Simulation summary

1. L21 ScAu2Al: r2SCAN meta-GGA Sc 3d projected DOS at the Fermi level (states/eV per Sc atom) 0.81, Au 5d projected DOS at the Fermi level (states/eV per Au atom) 0.11, Al 3p projected DOS at the Fermi level (states/eV per Al atom) 0.45
2. Rh6B3As (P21/m, monoclinic): r2SCAN meta-GGA Rh 4d projected DOS at the Fermi level (states/eV per Rh atom) 0.63, B 2p projected DOS at the Fermi level (states/eV per B atom) 0.070, As 4s projected DOS at the Fermi level (states/eV per As atom) 0.046, As 4p projected DOS at the Fermi level (states/eV per As atom) 0.24
3. U3Ni4Si4 (Immm, orthorhombic): r2SCAN meta-GGA U 6d projected DOS at the Fermi level (states/eV per U atom) 0.47, U 5f projected DOS at the Fermi level (states/eV per U atom) 2.06, Ni 3d projected DOS at the Fermi level (states/eV per Ni atom) 0.45, Si 3p projected DOS at the Fermi level (states/eV per Si atom) 0.26
4. Sc8C3Se2 (C2/m, monoclinic): r2SCAN meta-GGA Sc 3d projected DOS at the Fermi level (states/eV per Sc atom) 0.88, C 2p projected DOS at the Fermi level (states/eV per C atom) 0.076, Se 4p projected DOS at the Fermi level (states/eV per Se atom) 0.045